First-principles data

crystal  symmetry  functional  remark  formation energy [eV per atom]
Cs2TiClBr5  I4mm  HSE06  doubtful: it includes the strain energy of another functional's geometry  -1.8